Computed values

1. FeCo5Ga2 (P4/mmm): r2SCAN meta-GGA B0 189 GPa
2. MgVO3 (Cmcm): r2SCAN meta-GGA B0 120 GPa
3. NaGeSbTe3 (P3m1): r²SCAN+rVV10 B0 37 GPa
4. Ni21B6Sb2 (Fm-3m): r2SCAN meta-GGA B0 233 GPa
5. Sc2TiO5 (Pnma): r2SCAN meta-GGA B0 156 GPa
6. Y3Ir2In3 (P-62m): r2SCAN meta-GGA B0 92 GPa
7. YGeO (P2_1/m): r2SCAN meta-GGA B0 80 GPa
8. SrAu2Bi4 (P4_2/mnm): r²SCAN+rVV10 B0 59 GPa
9. Tm3Mg2Al (P-3m1): r2SCAN meta-GGA B0 55 GPa
10. Mg2MnNb2O8 (C2/c): r2SCAN meta-GGA B0 142 GPa
11. Y4Mo4O11 (Pbam): r²SCAN+U B0 136 GPa
12. La3Zn4Si4 (Immm): r²SCAN+rVV10 B0 89 GPa
13. La3Si2O (Cmmm): r²SCAN+rVV10 B0 82 GPa
14. Sr3Cu2In3 (C2/m): r2SCAN meta-GGA B0 36 GPa
15. Zr4TlC3 (P6_3/mmc): GGA-PBEsol B0 163 GPa
16. NaBi (P4/mmm): r²SCAN+rVV10 B0 34 GPa